Calculated properties

With r²SCAN on r²SCAN+rVV10 geometries, we obtain for a surface Hf atom (bonded to 4 O, 2 F and H, and to C of the adsorbate; 1.0 Å below the adsorbate-free surface's top heavy atom) beside intact adsorbed ZnEt2 on HfO2(001) (monoclinic, fluorinated, bridging F: 7.6 nm⁻²) (at a coverage of 0.95/nm²) (remark: one of several forms of this termination; the surface is metastable, as it has a lower form) a Bader charge of Hf (ground state) of 2.64 e and a Bader charge of Hf (with the core hole, counting its charge) of 2.73 e.